the aqueous cleavage of the Si-H bond of Si(SiH3)3-H (a cluster model of silicon) by water, 6 further explicit waters, in pure water, direct path with no adduct
functional: r2SCAN-D4/SMD//B3LYP-D4
remark: this method missed its lab check; the change with temperature is unreliable
log10 of the Eyring rate per bond in s⁻¹ (80 °C, in pure water): -7.5
log10 of the Eyring rate per bond in s⁻¹ (160 °C, in pure water): -5.3

H2O attack on the Si-P bond of SiF3-PH2 (P-doped Si cluster model) in aqueous solution, leading to its cleavage, 3 further explicit waters, in pure water, associative path
functional: DLPNO-CCSD(T)/CBS//B3LYP-D4 plus ωB97M-V/SMD solvation
remark: this method missed its lab check; the change with temperature is unreliable
log10 of the Eyring rate per bond in s⁻¹ (80 °C, in pure water): 3.0
log10 of the Eyring rate per bond in s⁻¹ (160 °C, in pure water): 3.2

the aqueous oxidation of the Ge-Si bond of GeH(SiH3)2-SiH3 (a cluster model of SiGe) by ClO⁻, 3 further explicit waters, etchant at 1 mol/L, multistep oxidation
functional: r2SCAN-D4/SMD//B3LYP-D4
remark: this method missed its lab check; the change with temperature is unreliable; only the oxidant's O transfer was searched, and its Cl transfer may be much faster; ωB97M-V's barriers for Ge and SiGe are far above those from measured etch rates
log10 of the Eyring rate per bond in s⁻¹ (80 °C, 1 mol/L of etchant): 5.4

the aqueous cleavage of the Si-C bond of Si(OSiH3)(OH)2-CH3 (a cluster model of a low-k organosilicate) by OH⁻ with N(CH3)4⁺, 3 further explicit waters, etchant at 1 mol/L, its parts already together, associative path
functional: r2SCAN-D4/SMD//B3LYP-D4
remark: this method missed its lab check; the change with temperature is unreliable; B3LYP-D4 and ωB97M-V disagree, so the saddle may be misplaced
log10 of the Eyring rate per bond in s⁻¹ (80 °C, 1 mol/L of preassociated etchant): -6.9